First-principles data

## CAl4Br6O in R3m
rVV10 results
volume per atom: 29 Å^3/atom

## BClBrI in P2_1/m, monoclinic, +0.5% biaxial strain in the (010) plane
rev-vdW-DF2 results
volume per atom: 32 Å^3/atom

## ordered Sn0.2Ge0.8Se0.6Te0.4 in I4mm, tetragonal
DFT-PBEsol results
volume per atom: 25 Å^3/atom

## MgZn6S7 in R3m
DFT (r2SCAN) results
volume per atom: 20 Å^3/atom

## CrFe5Cu2 in I4/mmm
DFT-PBEsol results
remark: doubtful
volume per atom: 11 Å^3/atom

## NbS2 (niobium(IV) sulfide) in P6_3/mmc, hexagonal
GFN1-xTB (tight binding) results
remark: doubtful: it relaxed to a cell whose proportions differ from the given one's by over 8%
volume per atom: 15 Å^3/atom

## Co2Pt2Cu3 in C2/m, monoclinic, +1.5% biaxial strain in the (001) plane
DFT-PBEsol results
volume per atom: 13 Å^3/atom

## CdHgSSe in Ima2, +3% biaxial strain in the (001) plane
Stillinger-Weber (force field) results
volume per atom: 27 Å^3/atom